Calculated properties

crystal & method & longest C-O bond length within the adsorbate [Å] & Ta-N bond length within the adsorbate [Å] \\
\hline
Ta(NH3)Cp(CO)4 adsorbed on N-terminated ε-TaN(10-11) & rev-vdW-DF2 & 1.42 & 2.28 \\